Simulation summary

crystal & case & method & remark & 298 K enthalpy referenced to the isolated reactants [kJ mol⁻¹] \\
\hline
pre-reactive complex for the protonolysis reaction Al(C$_{2}$H$_{5}$)$_{2}$I + HI → Al(C$_{2}$H$_{5}$)I$_{2}$ + C$_{2}$H$_{6}$ in the gas phase & singlet & ωB97M-V//ωB97X-D3(BJ) & not checked against measurements & -25.6 \\
product complex of the gas-phase oxygen transfer MoBr4 + N2O → MoOBr4 + N2 & triplet & PBE0-D3(BJ)//ωB97X-D3(BJ) & not checked against measurements & -187.8 \\
exit-channel complex of the protolysis IrF$_{6}$(g) + CH$_{3}$CH$_{2}$OH(g) → Ir(CH$_{3}$CH$_{2}$O)F$_{5}$(g) + HF(g) & quartet & PBE0-D3(BJ)//ωB97X-D3(BJ) & not checked against measurements; strong spin-orbit coupling is left out & -91.9 \\
entrance-channel complex of gas-phase protonolysis, Hf(N(CH$_{3}$)$_{2}$)4 + HCOOH → Hf(N(CH$_{3}$)$_{2}$)3(HCOO) + HN(CH$_{3}$)$_{2}$ & singlet & r2SCAN-D4//ωB97X-D3(BJ) & not checked against measurements & -49.0 \\
an intermediate of the gas-phase ligand exchange Si(CH3)3(N(CH3)2) + SiCl(CH3)3 → SiCl(CH3)2(N(CH3)2) + Si(CH3)4 & singlet, whose only reacting bonds are the old Si-C and the new Si-C & PW6B95-D3(BJ)//ωB97X-D3(BJ) & not checked against measurements & 182.4 \\
product-side complex on the gas-phase ligand-exchange pathway from ZrF$_{4}$ + GeH$_{4}$ to ZrHF$_{3}$ + GeH$_{3}$F & singlet & PBE0-D3(BJ)//ωB97X-D3(BJ) & not checked against measurements & 114.7 \\
reactant complex of the gas-phase ligand exchange WO2Cl2 + Al(N(CH3)2)3 → WO2(N(CH3)2)Cl + Al(N(CH3)2)2Cl & singlet & ωB97M-V//ωB97X-D3(BJ) & not checked against measurements & -162.5 \\
the product complex of the gas-phase ligand exchange WBr5 + SiH(CH3)3 → WHBr4 + SiBr(CH3)3 & doublet & ωB97M-V//ωB97X-D3(BJ) & not checked against measurements; strong spin-orbit coupling is left out & -75.1 \\
reactant complex of the gas-phase abstraction Mo((CH3)3CN)2Cl2 + CH3 → Mo(CH3C(CH2)(CH3)N)((CH3)3CN)Cl2 + CH4 & doublet & ωB97M-V//ωB97X-D3(BJ) & not checked against measurements & -5.5 \\
the product complex of the gas-phase ligand exchange Ta(CH3)3Br2 + Al(CH3)3 → Ta(CH3)4Br + Al(CH3)2Br & singlet & PW6B95-D3(BJ)//ωB97X-D3(BJ) & not checked against measurements & -66.1 \\
intermediate in the gas-phase ligand metathesis RuCl4 + AlI3 → RuCl3I + AlClI2 & singlet, with both the old and the new bonds & r2SCAN-D4//ωB97X-D3(BJ) & not checked against measurements; a ground state's spin is unsure; spin-contaminated & -94.9 \\
product complex of the gas-phase abstraction Ni(tmeda)Cl2 + NH2 → Ni(CH3N(CH2)CH2CH2N(CH3)CH3)Cl2 + NH3 & doublet; tmeda: tetramethylethylenediamine & PBE0-D3(BJ)//ωB97X-D3(BJ) & not checked against measurements; spin-contaminated & -153.4 \\